| crystal | symmetry | system | functional | formation energy E_f [eV] |
|---|---|---|---|---|
| Li3SrMnN3 | R-3 | neutral N vacancy, N-rich | r2SCAN | 2.66 |
| orthorhombic Sc4GeTe3 | #65 | neutral vacancy on the Te sublattice (V_Te), Te-rich | r2SCAN | 3.78 |
| BaAg3Ga2 | Cmcm | neutral Ba vacancy, Ba-rich | r2SCAN | 2.44 |
| FeB-type TiSi | Pnma | neutral Ti vacancy, Ti-rich | r2SCAN | 3.43 |
| monoclinic Cu2GeS3 | #9 | neutral vacancy on the S sublattice (V_S), S-rich | r2SCAN | 1.70 |
| orthorhombic Ti4ZnN2 | #63 | neutral vacancy on the N sublattice (V_N), N-rich | r2SCAN | 4.68 |
| orthorhombic Ba3LaMn2O8 | #38 | neutral vacancy on the O sublattice (V_O), O-rich | r2SCAN | 3.46 |
| tetragonal MnSn2O6 | #136 | neutral vacancy on the Mn sublattice (V_Mn), Mn-rich | r2SCAN+U | 11.71 |